Calculated properties

Calculations on the Ba1 Pd5(10$\bar{1}$0) surface (P6/mmm) with r2SCAN yield a surface energy γ of 1.27 J m-2.
With r2SCAN, we obtain for O7 Pd1 Ta2 (C2/c) a formation energy per atom of -2.27 eV per atom.
Calculations on Nb3 Pd2 Te1 (I4/mmm) with r2SCAN yield a magnetic moment of 0.00 μB/atom.
With r2SCAN, we obtain for Co5 Ni3 (Cmmm) a bulk modulus of 220 GPa.
With derived from HSE06, and from the study of self-trapping (r2SCAN, with the carrier's self-interaction removed), with any spin-orbit correction, we obtain for α-SrSiO$_{3}$ (C2/c) a calculated conduction band minimum relative to the small hole polaron level, with any spin-orbit correction to E$_{g}$ of 4.04 eV.
With r2SCAN+rVV10, we obtain for the Cl4 Sn1(1 0 1) surface (P2$_{1}$/c) a surface energy γ of 0.11 J m-2.
With the study of doping limits (r2SCAN, against HSE06's band edges), we obtain for Cd1 Ge1 In2 N4 (I$\bar{4}$) a lowest Fermi level attainable by p-type doping, referenced to the VBM of 2.18 eV and an n-type doping limit below the conduction band minimum of -1.67 eV.
Calculations on Dy1 I3 O9 (P2$_{1}$/c) with r2SCAN (remark: 4f levels left out) yield a calculated bandgap energy of 4.03 eV.